ordered Si0.5Sn0.375Ge0.125 (P-43m)
functional: PET-OMat-S (machine-learned potential)
Voigt–Reuss–Hill shear modulus: 37.55 GPa
Young's modulus E in the Hill approximation: 92.15 GPa
C11: 92.49 GPa
C12: 38.11 GPa
C44: 46.63 GPa
Poisson's ratio (Voigt–Reuss–Hill average): 0.227